First-principles data

With r2SCAN+rVV10, we obtain for the reaction Ti-O + HCl → Ti-Cl + H-O of one molecule with one Ti-O bond in a-TiO2 (after reaction at a single typical 1.92 Å bond, target Ti originally 6-fold coordinated by O, leaving O 3-fold by Ti at 102° and 160° to the bond) (remark: a learned potential made the glass; other bonds change too; the molecule splits at another bond first; the attacked bond doesn't fully break) a Bader charge on the attacked Ti atom of 2.30 e, an AIM charge on the departing oxygen atom of -1.27 e, a Bader charge q of the Cl from the incoming molecule of -0.65 e and a Bader charge of the transferred hydrogen of 0.63 e.
With r2SCAN molecular dynamics, we obtain for a recoiling O atom in HfO2 (monoclinic baddeleyite, a < b < c, β = 99°, PKA coordinated by 3 Hf, 192-atom supercell at 0 K, recoil direction about 3° from [010] and 40° from the direction to a bonded neighbor, impact parameter 1.2 Å to the O atom 2.5 Å ahead, single trajectory at a PKA energy of 22.6 eV) a final number of hafnium vacancies (V_Hf) of 0.00, a final number of oxygen vacancies (V_O) of 1, a number of displaced atoms remaining (interstitial, off-site or antisite) of 2, a N_repl (same-species replacements) of 1 and a distance between the initial and final positions of the primary knock-on atom (PKA) of 3.8 Å.